Compound; Case; Theory; Remark; Average Cu nearest-neighbor distance [angstrom]; Magnitude of the Cu off-centring from the lattice site [angstrom]; Average distance from the original host atom to its nearest neighbors before substitution [angstrom]
ZnTe:Cu (F-43m, [Cu] = 1.1×10²¹ cm⁻³, 6.25% of the Zn sublattice); periodic array of neutral dopants, at the undoped r2SCAN+rVV10 lattice, site symmetry -43m; DFT-r2SCAN; not checked against measurements; 2.563; 0.00; 2.633